First-principles data

TiAl3-type Ga3Ta, biaxially strained by +1% in the (001) plane by PET-OMAD-S (machine-learned potential) => minimum optical phonon frequency ω_min at the Γ point (imaginary modes negative) 85.19 cm^-1
ZnHg2Te3 (Imm2, no. 44) by PET-OMAD-S+D3(BJ) (machine-learned potential) => minimum optical phonon frequency ω_min at the Γ point (imaginary modes negative) 16.80 cm^-1
Ti4HfN5 (I4/m, no. 87) by GFN1-xTB (tight binding) => minimum optical phonon frequency ω_min at the Γ point (imaginary modes negative) 151.5 cm^-1
TiHfSrCaO6 (F-43m, no. 216) by PBE => minimum optical phonon frequency ω_min at the Γ point (imaginary modes negative) -180.2 cm^-1, one-third of the trace of the high-frequency dielectric tensor 5.183
rock-salt HfC (Fm-3m, no. 225), biaxially strained by -1.6% in the (001) plane by PBE => minimum optical phonon frequency ω_min at the Γ point (imaginary modes negative) 401.0 cm^-1
CdZnAsBr (R3m) by PET-MAD-S 1.6+D3(BJ) (machine-learned potential) => minimum optical phonon frequency ω_min at the Γ point (imaginary modes negative) 34.81 cm^-1
A-type Lu2O3 (P-3m1, no. 164), biaxially strained by +1.5% in the (0001) plane by PBE+D3 => minimum optical phonon frequency ω_min at the Γ point (imaginary modes negative) 100.2 cm^-1
ZnCa2O2Cl2 (I4/mmm, no. 139) by PBEsol+D3 => minimum optical phonon frequency ω_min at the Γ point (imaginary modes negative) 109.0 cm^-1
Al2PAs (Pm, no. 6), +0.8% [010] uniaxial strain by PBE => minimum optical phonon frequency ω_min at the Γ point (imaginary modes negative) 73.05 cm^-1, one-third of the trace of the high-frequency dielectric tensor 8.814, isotropically averaged refractive index n(λ → ∞) 2.969
GaTlSb2 (P4/mmm, no. 123) by PET-OMat-S (machine-learned potential) (remark: doubtful: it relaxed to a cell whose proportions differ from the given one's by over 8%) => minimum optical phonon frequency ω_min at the Γ point (imaginary modes negative) -68.75 cm^-1
wurtzite MgO by PET-OMAD-S (machine-learned potential) => minimum optical phonon frequency ω_min at the Γ point (imaginary modes negative) 185.1 cm^-1
BiPb2Hf2Sr2 (Cc, no. 9) by PET-OMAD-S (machine-learned potential) => minimum optical phonon frequency ω_min at the Γ point (imaginary modes negative) 30.57 cm^-1
Cu2Pt (P-3m1, no. 164), biaxially strained by +1.5% in the (0001) plane by EAM (force field) => minimum optical phonon frequency ω_min at the Γ point (imaginary modes negative) 73.87 cm^-1
HgPb3S2Se2 (Cm, no. 8) by PET-OMat-S (machine-learned potential) => minimum optical phonon frequency ω_min at the Γ point (imaginary modes negative) 17.13 cm^-1
wurtzite ZnS (P63mc), -2% biaxial strain in the (0001) plane by PET-MAD-S 1.6 (machine-learned potential) => minimum optical phonon frequency ω_min at the Γ point (imaginary modes negative) 69.79 cm^-1
CaRb2H4 (I4/mmm, no. 139), biaxially strained by -2% in the (110) plane by WC => minimum optical phonon frequency ω_min at the Γ point (imaginary modes negative) 58.87 cm^-1